Within ωB97X-D3(BJ), the gas-phase ligand exchange MoF6 + In(CH3)3 → Mo(CH3)F5 + In(CH3)2F is found to have an internuclear separation of the reacting Mo–F bond in the first reactant of 1.82 Å, a MBO(Mo–F) for the reacting bond in the first reactant of 0.97, a Hirshfeld atomic charge on molybdenum in reactant 1 of 1.15 e, a length of the reacting In–C bond in the second reactant of 2.15 Å, a Mayer bond order of the second reactant's reacting indium–carbon bond of 1.03 and an indium partial charge in reactant 2 (Hirshfeld scheme) of 0.60 e. an O vacancy near the o-HfO₂(100)/a-Al₂O₃ interface (layer: amorphous Al₂O₃, distance from interface 2: 3.9 Å, bonded atoms: 3 Al) was studied in HSE06 (remark: one site in one model; a metastable level; a nearby site is lower; a lower state of another sort isn't counted; includes a wider rearrangement of the stack; not converged with the cell's size; a lower structure may be missing; this method missed its lab check), where its ε(+2/+1) − E_VBM (orthorhombic HfO₂) equals 4.73 eV, its (+2/+1) CTL below the CBM of orthorhombic HfO₂ equals 1.30 eV, its (+2/+1) charge transition level above the VBM of amorphous Al₂O₃ equals 4.34 eV and its trap level (+2/+1) below EC of a-Al₂O₃ equals 1.10 eV. Within ωB97M-V//ωB97X-D3(BJ), the gas-phase dissociation VPhCl3⁺ → VCl3 + Ph⁺ (remark: not checked against measurements) is found to have an energy change on dissociation at 0 K of 1.60 eV. The etch step (*Ge)2(*GeH)Ge(OH) + HF(g) + HF(g) → (*Ge)2(*GeH)GeF + HF(g) + H2O(g) (HF replacing OH, with a second HF as the proton's relay) on germanium (100)-(2×1) surface whose dimers each carry one OH and one H, with OH always on the same side of the row (at the Ge whose 1.80 Å bond ruptures, initially bound to O at 1.80 Å and to Ge at 2.44, 2.45 and 2.52 Å, lateral cell area 1.28 nm²) was studied in r²SCAN+rVV10 (remark: so low a frequency is only rough), where its lower bound on the imaginary frequency of the transition state equals 73 cm⁻¹. Within r²SCAN with a full core hole, an O atom (neighbours Ga at 1.86 Å (which has 4 O), Ga at 1.89 Å (4 O), Ga at 1.90 Å (4 O)) in amorphous Ga-Zn oxide (Ga:Zn = 2:1) (defect-free, quenched sample 8, 1 eV broadening, energy scale calibrated to ZnO's measured peak) (remark: such values missed their lab check; a learned potential made the glass) is found to have an O K-edge absorption threshold (taken at a cross-section of 0.25 Mb) of 533.15 eV, an absorption-weighted mean photon energy ⟨E⟩ at the O K edge from 528 to 548 eV of 539.00 eV, an O K-edge XAS peak position (1st of 3 peaks) of 534.7 eV, an E_peak (O K-edge XAS, 2nd of 3 peaks) of 538.2 eV and an O K-edge absorption peak energy (3rd of 3 peaks) of 546.7 eV. Within TASK on r²SCAN geometries, InP (space group F-43m) doped with 6.1×10²⁰ cm⁻³ Sn occupying 3.12% of the P sublattice (periodic impurity array (q = 0), undoped r2SCAN+rVV10 latt. params., w/o SOC) (remark: not checked against measurements; its carriers are neither clearly free nor bound; the valence band edge is ill-defined) is found to have a theoretical mean in-gap impurity-band position ⟨EIB⟩ − E_VBM (minority spin) of 0.23 eV, a theoretical lower edge of the minority-spin impurity band in the gap relative to the VBM of 0.10 eV, a theoretical upper edge of the minority-spin impurity band in the gap, measured from the valence band maximum of 0.38 eV, a percentage occupancy of the spin-down (minority) impurity band in the gap of 57 %, a Sn site-projected character of the minority-spin impurity band (IB) within the bandgap of 24 % and a contribution from the neighbours of Sn to the impurity band in the band gap (minority spin) of 19 %. An O atom (bonded to 3 In and 1 Zn; 2.94 Å from the defect) at an O vacancy holding one H (charge -1; as H on metal; the missing O was bonded to 1 In, 1 Ga and 2 Zn; nearest metals Zn at 1.6 Å, Ga at 1.7 Å, Zn at 2.0 Å, In at 2.6 Å and Zn at 3.2 Å) in amorphous indium gallium zinc oxide with an atomic ratio of In:Ga:Zn = 4:2:3 was studied in r2SCAN (remark: such values missed their lab check; a learned potential made the glass; it may ionize in a larger cell; metals trap two of the electrons, and in HSE06 such forms are almost never as stable as charge +1), where its ¹⁷O NMR quadrupolar coupling parameter C_Q equals 2.31 MHz and its asymmetry parameter of the nuclear quadrupole interaction equals 0.85. Within r2SCAN, a Ga atom (bonded to 5 O; 2.84 Å from the defect) at an O vacancy (charge +2; the missing O was bonded to 3 Ga; nearest metals Ga at 2.0 Å, Ga at 2.0 Å, Ga at 2.3 Å, Ga at 2.8 Å and Ga at 3.0 Å) in amorphous In-Ga-O with In:Ga = 1:5 (remark: not checked against measurements; a learned potential made the glass; without the cell's charged background, about 0.2 eV higher per unit of positive charge; with the core hole its sign may differ) is found to have an initial-state contribution to the Ga 1s binding energy shift from the average over Ga atoms in the defect-free film of 0.56 eV and an initial-state Ga 1s core-level binding energy shift relative to the same atom in the defect-free structure of 0.26 eV. Within LDA, antipolar orthorhombic (Pbca) HfO2 with La on 12.5% of the cation sites and compensating vacancies on 3.12% of the O sites (clamped to the polar phase's (111) plane at +2% biaxial strain, in its own lowest orientation, one quasi-random Hf28La4O62 cell) (remark: not checked against measurements) is found to have a minimum pseudocubic lattice parameter of 5.066 Å, an intermediate pseudocubic lattice constant of 5.131 Å and a longest edge of the pseudocubic cell of 5.242 Å. Within detailed balance with unit sticking on rev-vdW-DF2, adsorbed Al(N(CH₃)₂)3 on the aluminum-terminated (10-11) surface of Ni₂Al₃ (remark: this method missed its lab check on binding energies) is found to have a log₁₀ of the desorption rate coefficient in s⁻¹ at 200 °C of -13.7, a log₁₀ of the desorption rate coefficient in s⁻¹ at 300 °C of -8.0 and a log₁₀ of the desorption rate coefficient in s⁻¹ at 400 °C of -4.0. The reaction Si-Si + H2S → Si-SH + H-Si of one molecule with one Si-Si bond in a-SiC:H (42 at.% H, Si₄₀C₄₄H₆₀) (at one 2.39 Å bond picked for a low product, with the attacked Si bonded to 2 C and 2 Si, and the leaving Si to 1 H, 2 C and 1 Si at angles of 98°, 116° and 116° to the bond) was studied in r²SCAN+rVV10 (remark: barely checked against measurements; the glass is a bond-switching model; other bonds change too; probably about 0.2 eV too low, to judge by coupled cluster on molecules), where its E(TS) − E(free molecule) − E(empty glass) equals 1.90 eV and its energy barrier relative to the most stable pre-reaction complex at the bond equals 1.59 eV. a short-circuited Pt(111)/wurtzite Al₀.₆₇Sc₀.₃₃N(0001)/Pt(111) capacitor (8 cation planes thick, ordered alloy with zigzag chains of the rarer cation, fcc Pt strained to fit the film, abrupt single-domain model, with Ti in place of the metal of the electrode's first plane at its top interface, at the top electrode) was studied in spin-polarized r²SCAN+rVV10 on geometries relaxed without spin (remark: the same calculation in r2SCAN+rVV10 missed its lab check; an electrode reconstructed; includes any change in the interface's bonding), where its change in electron Schottky barrier height on polarization reversal (P away from minus toward the electrode) equals -0.32 eV. An O atom (of a hydroxyl; neighbours Ga at 2.09 Å (which has 4 O), In at 2.40 Å (6 O), In at 2.40 Å (6 O); H at 0.973 Å; 0.97 Å from the defect) at interstitial H (charge -1; as a hydroxyl; nearest metals Ga at 2.6 Å, In at 2.6 Å, In at 2.6 Å, Ga at 3.1 Å and In at 3.2 Å) in amorphous In-Ga-O with In:Ga = 1:1 was studied in r²SCAN ΔSCF (remark: a learned potential made the glass; it may ionize in a larger cell; metals trap two of the electrons, and in HSE06 such forms are almost never as stable as charge +1; includes a lasting rearrangement of the glass; without the cell's charged background, about 0.2 eV higher per unit of positive charge), where its ΔEB(O 1s) with respect to the pristine-film O average equals 0.70 eV. Within PBE0-D3(BJ)/SMD//B3LYP-D4, the aqueous cleavage of the Si-C bond of SiF3-CH2CH2SiH3 (a cluster model of SiC or SiCO) by HF2⁻ (3 further explicit waters, etchant at 1 mol/L, associative path) (remark: this method missed its lab check; the change with temperature is unreliable; B3LYP-D4 and ωB97M-V disagree, so the saddle may be misplaced) is found to have a log10 of the per-bond transition state theory rate in s⁻¹ at 80 °C in 1 M etchant of -5.9. The ligand transfer F* + Si(CH3)4 → CH3* + SiF(CH3)3, which hands CH3 to a top Ga atom (originally bonded to 3 N and 3 F) on GaN(0001) with 3 F per 4 outermost Ga atoms (1.40 nm² slab cell) was studied in RPBE//r²SCAN+rVV10 (remark: not checked against measurements; the polar slab has an unscreened field), where its adsorption energy E_ads prior to reaction, with negative values for exothermic adsorption equals 0.38 eV and its ΔE from separated reactants to adsorbed products, prior to desorption equals -0.22 eV. Within rev-vdW-DF2, CH₂CN adsorbate on Al/Cu-terminated η2-CuAl(001) slab (axes b < c < a) is found to have a Bader charge on the adsorbate (net) of -0.89 e, an adsorption-induced work function change at a coverage of one adsorbate per 1.23 nm² of -0.18 eV and an ω_max of the adsorbate (harmonic) of 3053 cm⁻¹. A Zn atom (bonded to 4 O; 3.56 Å from the defect) at an O vacancy holding two H (charge 0; as two H on metals; the missing O was bonded to 2 In and 1 Zn; nearest metals Zn at 1.9 Å, In at 2.2 Å, In at 2.4 Å, Zn at 3.2 Å and In at 3.4 Å) in amorphous In-Zn-O with In:Zn = 5:1 was studied in r2SCAN (remark: such values missed their lab check; a learned potential made the glass; the structure isn't a minimum in HSE06), where its ⁶⁷Zn NQCC (C_Q) equals -15.1 MHz and its asymmetry parameter of the nuclear quadrupole interaction equals 0.11. Within HSE06 on r²SCAN geometries, an O atom (bonded to 1 In and 2 Ga; 3.14 Å from the defect) at an O vacancy holding one H (charge -1; as H on metal; the missing O was bonded to 1 In and 2 Ga; nearest metals Ga at 1.5 Å, In at 1.6 Å, Ga at 2.3 Å, Ga at 3.3 Å and In at 3.4 Å) in amorphous In-Ga-O with In:Ga = 1:2 (remark: such values missed their lab check; a learned potential made the glass; metals trap two of the electrons, and in HSE06 such forms are almost never as stable as charge +1) is found to have a ¹⁷O NMR quadrupolar coupling parameter C_Q of 5.82 MHz. Within r2SCAN, Mo at the Si position in sinoite (Si₂ON₂) (remark: the spin is unsure) is found to have an unpaired-electron count n_unp at a net charge of -4 of 2. An O atom (bonded to 3 In and 1 Ga; 2.90 Å from the defect) at an O vacancy holding two H (charge 0; as two H on metals; the missing O was bonded to 4 In; nearest metals In at 2.2 Å, In at 2.2 Å, In at 2.2 Å, In at 2.4 Å and In at 3.7 Å) in amorphous In-Ga oxide (In:Ga = 3:1) was studied in HSE06 on r²SCAN geometries (remark: such values missed their lab check; a learned potential made the glass), where its ¹⁷O NMR quadrupolar coupling parameter C_Q equals -1.81 MHz. Within rev-vdW-DF2, an ordered monolayer of the phosphonic acid C11H25O4P (R-PO(OH)2 → RPO3H* + ½ H2, R = 11-hydroxyundecyl) on bare Ag(111) (3.97 molecules per nm², 2 per cell) (remark: not checked against measurements) is found to have a per-molecule reaction energy ΔEr (from the uncoated surface and gaseous reactant, ΔEr < 0 favorable) of -2.03 eV, a ΔE_rxn per unit area (vs uncoated surface + gas, negative if exothermic) of -8.1 eV/nm² and a work function Φ of the uncoated substrate of 4.80 eV. An O atom (bonded to 2 Ga and 1 Zn; to 1 In, 1 Ga and 2 Zn without the defect; 1.93 Å from the defect) at an O vacancy (charge +2; the missing O was bonded to 1 In and 2 Ga; nearest metals Ga at 1.8 Å, In at 2.4 Å, Ga at 2.7 Å, Ga at 3.2 Å and In at 3.6 Å) in amorphous indium gallium zinc oxide with an atomic ratio of In:Ga:Zn = 1:1:2 was studied in LAK on r²SCAN geometries (remark: such values missed their lab check; a learned potential made the glass), where its ¹⁷O NMR quadrupolar coupling parameter C_Q equals 5.54 MHz. Within r²SCAN+rVV10, the band of the Si-O stretch of OH bonded to Hf and Si (mixed with the torsion of OH bonded to Si; 2 modes per cell) at the reacting site before the step Hf-O-H* + Zr(NMe2)4 → Hf-O-Zr(NMe2)3* + HNMe2 (earlier: HfCl4 binds at O-H and loses Cl as HCl, then H2O replaces the grafted group's Cl with OH, releasing HCl (three times)) on alpha-cristobalite SiO₂ (101) surface carrying 4.9 × 10¹⁴ single silanols/cm² (1.6 nm² per periodic cell) (remark: such values missed their lab check in r2SCAN+rVV10) is found to have a min. harmonic freq. in the band of 839 cm⁻¹, a highest harmonic frequency in the band of 857 cm⁻¹, a vibrational wavenumber (harmonic, probing field normal to the surface) of 856 cm⁻¹ and a harmonic frequency for in-plane polarization of 842 cm⁻¹. Within PBEsol, Al1 As1 (F-43m) (pure shear stress on the (001) plane in the [110] direction) is found to have a shear component of the Cauchy stress at an imposed shear strain of 21% of 9.44 GPa, a shear component of the Cauchy stress at an imposed shear strain of 24.5% of 10.3 GPa, a shear component of the Cauchy stress at an imposed shear strain of 28% of 10.9 GPa, a shear component of the Cauchy stress at an imposed shear strain of 29.9% of 10.9 GPa, a shear component of the Cauchy stress at an imposed shear strain of 31.5% of 10.9 GPa and a shear component of the Cauchy stress at an imposed shear strain of 33.2% of 10.6 GPa.